{"formula": "Ni2InSb3", "sg": "P1", "xc": "r2SCAN+rVV10", "net magnetization [Bohr magnetons per atom]": 0.0}
{"formula": "Zr2AlSb2", "sg": "P4/nmm, tetragonal", "xc": "r2SCAN+rVV10", "volume [Å3/atom]": 23}
{"formula": "LiV2O4", "sg": "Imma, orthorhombic", "xc": "r2SCAN+U", "highest magnetic moment on any atom [μB]": 1.42, "magnetic polarization J [T]": 0.00, "energy of the lowest non-ferromagnetic order relative to the ferromagnetic state [meV per magnetic atom]": -3}
{"formula": "Y3Co6Al2", "sg": "Im-3m, cubic", "case": "double counting: fixed, bands: r2scan, kelvin: 600", "xc": "r2SCAN+DMFT at 600 K with a fixed double counting", "magnetic-ion share of the DMFT DOS at the gap edge where that share is smaller (0 if gapless or if a wide band sets the gap) [%]": 0.00}
{"formula": "Ag2ZrGa", "sg": "Pmma, orthorhombic", "xc": "r²SCAN", "ρ [g/cc]": 8.55, "E_compound − E_competing phases [meV per atom]": 29, "cohesive energy (E_coh) [eV/atom]": 3.90, "total density of states (TDOS) at EF [per eV per atom]": 0.41}
{"formula": "Fe5Si3", "sg": "I4/mcm, tetragonal", "case": "(110) face", "xc": "PBEsol", "surface energy σ [J m⁻²]": 2.5}
{"formula": "NbVS3", "sg": "P-3c1, trigonal", "xc": "r2SCAN+rVV10", "formation energy [eV/atom]": -1.4}
{"formula": "inverse spinel nickel gallate", "sg": "Imma, orthorhombic", "xc": "r2SCAN+U", "highest magnetic moment on any atom [μB]": 1.69, "magnetic polarization J [T]": 0.00, "energy of the lowest non-ferromagnetic order relative to the ferromagnetic state [meV per magnetic atom]": -6.2}
{"formula": "Li2TaO3", "sg": "Pc, monoclinic", "xc": "r²SCAN", "net magnetization [Bohr magnetons per atom]": 0.0}
{"formula": "CsInTe2", "sg": "I4/mcm, tetragonal", "xc": "HSE06", "computed band gap Eg [eV]": 1.9, "measured": "band gap = 2.16 eV"}
{"formula": "BiCu3Fe4O12", "sg": "R-3, rhombohedral", "xc": "r²SCAN", "highest magnetic moment on any atom [μB]": 3.69, "magnetic polarization J [T]": 0.83, "energy of the lowest non-ferromagnetic order relative to the ferromagnetic state [meV per magnetic atom]": 16}
{"formula": "ScAu2Zn", "sg": "Fm-3m", "case": "(111) surface", "xc": "r²SCAN", "surface energy σ [J m⁻²]": 1.2}
{"formula": "Th2HfO6", "sg": "P-3m1", "case": "(0001) surface", "xc": "r²SCAN", "surface energy σ [J m⁻²]": 0.8}
{"formula": "MgAl2Se4", "sg": "P-42m", "xc": "r2SCAN+rVV10", "bulk modulus B0 [GPa]": 46}
{"formula": "AgNiF3", "sg": "Pnma, orthorhombic", "xc": "r2SCAN+U", "volume [Å3/atom]": 12}
{"formula": "ScIn3O6", "sg": "Ibca, orthorhombic", "xc": "r²SCAN", "volume [Å3/atom]": 13}
{"formula": "CoMnIn2O6", "sg": "Pm", "xc": "r2SCAN+U", "G-modulus [GPa]": 69, "Young's modulus [GPa]": 185}
{"formula": "In2Ge2O7", "sg": "Fd-3m", "xc": "r²SCAN", "ρ [g/cc]": 7.00, "E_compound − E_competing phases [meV per atom]": -8, "cohesive energy (E_coh) [eV/atom]": 4.79}
{"formula": "Mo3GaC2", "sg": "P-6m2, hexagonal", "xc": "r²SCAN", "volume [Å3/atom]": 12}
{"formula": "BaCu3PSe5", "sg": "P-1, triclinic", "xc": "r²SCAN", "net magnetization [Bohr magnetons per atom]": 0.0}
{"formula": "MgBe3O4", "sg": "P2_1, monoclinic", "xc": "r²SCAN", "formation energy [eV/atom]": -2.9}
{"formula": "Cu3AsTe4", "sg": "I-42m", "xc": "r2SCAN+rVV10", "formation energy [eV/atom]": 0.0}
{"formula": "BeSnBi2", "sg": "P3m1, trigonal", "xc": "r2SCAN+rVV10", "formation energy [eV/atom]": 0.1}
{"formula": "CoRhAs", "sg": "Pnma, orthorhombic", "case": "(102) face", "xc": "PBEsol", "surface energy σ [J m⁻²]": 1.6}
{"formula": "Co3TiS5", "sg": "I-4, tetragonal", "xc": "r2SCAN+rVV10", "volume [Å3/atom]": 16}
{"formula": "GaBS3", "sg": "R-3c", "xc": "r²SCAN", "formation energy [eV/atom]": -0.5}
{"formula": "ScVN2", "sg": "P6_3/mmc, hexagonal", "xc": "r²SCAN", "computed smallest direct band-gap energy Eg,dir [eV]": 0.05}
{"formula": "Cu2SnTaTe5", "sg": "P2/c, monoclinic", "xc": "r2SCAN+rVV10", "net magnetization [Bohr magnetons per atom]": 0.0}
{"formula": "CsCl-type SrTe", "sg": "Pm-3m", "case": "(211) surface", "xc": "r2SCAN+rVV10", "surface energy σ [J m⁻²]": 0.5}
{"formula": "CuFeHf2O6", "sg": "P-31m, trigonal", "xc": "r2SCAN+U", "formation energy [eV/atom]": -2.5}
{"formula": "Sr2Zn2SiN4", "sg": "P2_1, monoclinic", "xc": "the learned potential PET-MAD, at its own relaxed structure and not DFT's", "MLIP-relaxed volume [Å3/atom]": 14.10, "E_f (MLIP energies, MLIP-relaxed geometries) [eV/atom]": -0.783, "machine-learned force field energy above the hull of competing phases at MLFF-optimised geometries [meV per atom]": 84}
{"formula": "Mn3GaN (manganese gallium nitride)", "sg": "Pm-3m, cubic", "xc": "r²SCAN", "noncollinear stabilization energy relative to the most stable collinear configuration [meV per magnetic atom]": 44.2, "stabilisation energy of non-collinear magnetic order at fixed crystal structure [meV per magnetic atom]": 56.6, "stabilisation energy of non-coplanar magnetic order with respect to the lowest-energy planar or collinear order [meV per magnetic atom]": 0.0, "energy gain of the lowest magnetic state found (collinear or noncollinear) over the trial's own order [meV per magnetic atom]": 72.8, "angle between moments on the nearest non-collinearly aligned neighbours [degrees]": 120, "m_net per magnetic atom (spins free to rotate) [μB]": 0.00}